Simulation summary

crystal & symmetry & system & method & remark & formation energy [eV] \\
\hline
gray selenium (Se) & - & neutral Se self-interstitial, 27-site supercell, all Δμ = 0 relative to the elemental phases & PBE+D3 & doubtful: it includes the strain energy of another functional's geometry & 2.45 \\
monoclinic PbSi$_{5}$C$_{6}$ & Pm & neutral Si-on-C antisite defect (site 3 of 6), 24-site supercell, all Δμ = 0 relative to the elemental phases & PET-OMAD-S (machine-learned potential) & - & 3.41 \\
orthorhombic ordered In$_{0.5}$Ga$_{0.5}$P$_{0.75}$Sb$_{0.25}$ & Cmm2 & neutral Ga-on-Sb antisite defect, 32-site supercell, all Δμ = 0 relative to the elemental phases & DFT (PBE) & doubtful: it includes the strain energy of another functional's geometry & 1.17 \\
TaWMoS$_{6}$ & - & neutral missing S atom (next to 1 Ta and 2 W) in a sheet, 27-site supercell, all Δμ = 0 relative to the elemental phases & MACE-MPA-0 (machine-learned potential) & - & 2.62 \\
tetragonal ordered Sc$_{0.75}$In$_{0.25}$N & I4/mmm & neutral N self-interstitial, 32-site supercell, all Δμ = 0 relative to the elemental phases & DFT-LDA & doubtful: it includes the strain energy of another functional's geometry & 2.27 \\
rhombohedral ordered Ga$_{0.5}$In$_{1.5}$O$_{3}$ & R3 & neutral interstitial F, 40-site supercell, all Δμ = 0 relative to the elemental phases & rev-vdW-DF2 & doubtful: it includes the strain energy of another functional's geometry & 0.82 \\
trigonal ordered SnSi$_{1.5}$Ge$_{0.5}$C$_{2}$ & P3m1 & neutral missing Si atom (next to 4 C), 40-site supercell, all Δμ = 0 relative to the elemental phases & PET-MAD-S 1.6 (machine-learned potential) & - & 5.50 \\
hexagonal ordered Mg$_{0.75}$Cd$_{0.25}$ & P6$_{3}$/mmc & neutral interstitial C, 24-atom supercell, Cd-rich conditions & r2SCAN+D3(BJ) & doubtful: it includes the strain energy of another functional's geometry & 0.87 \\
ordered InAlSe$_{1.5}$Te$_{1.5}$ & - & neutral Te-on-Se antisite defect (next to 1 Al and 2 In) in a sheet, 20-site supercell, all Δμ = 0 relative to the elemental phases & DFT (PBEsol) & doubtful: it includes the strain energy of another functional's geometry & 0.59 \\
rhombohedral S1 Sb2 Se1 Te1 & No. 160 & point defect Sb$_{\mathrm{S}}^{0}$, 35-atom cell, from the pure elements & DFT-LDA & doubtful: it includes the strain energy of another functional's geometry & 0.74 \\
trigonal ordered In$_{0.5}$Ga$_{0.5}$S$_{0.75}$Se$_{0.25}$ & P3m1 & neutral missing In atom (next to 1 Ga and 3 Se), 32-site supercell, all Δμ = 0 relative to the elemental phases & SevenNet-0+D3(BJ) (machine-learned potential) & - & 2.40 \\
alpha-zinc phosphide & P4$_{2}$/nmc & neutral missing P atom (site 3 of 3), 40-atom supercell, P-rich conditions & DFT (PBEsol) & doubtful: it includes the strain energy of another functional's geometry & 2.73 \\
hexagonal TiMoSe$_{4}$ & P-6m2 & neutral missing Mo atom, 24-site supercell, all Δμ = 0 relative to the elemental phases & PET-MAD-S 1.6 (machine-learned potential) & doubtful: it includes the strain energy of another functional's geometry & 5.05 \\
PbCdTe$_{2}$ & - & neutral missing Pb atom in a sheet, 36-site supercell, all Δμ = 0 relative to the elemental phases & DFT (PBE) & - & 0.46 \\
half-Heusler titanium nickel tin & - & neutral missing Ni atom, 24-site supercell, all Δμ = 0 relative to the elemental phases & DFT (PBE) & - & 2.16 \\
hexagonal ordered WS$_{0.5}$Se$_{1.5}$ & P-6m2 & neutral Se-on-S antisite defect, 36-site supercell, all Δμ = 0 relative to the elemental phases & PET-OMAD-S (machine-learned potential) & doubtful: it includes the strain energy of another functional's geometry & 0.38 \\